Computed values

We ran RPBE//rev-vdW-DF2 on the conversion of adsorbed CH2C(O)CHCCHC and adsorbed oxygen into adsorbed CHC(O)CHCCHC and adsorbed OH on Ru(0001) and found that its reaction barrier referenced to the separately adsorbed reactants is 2.00 eV.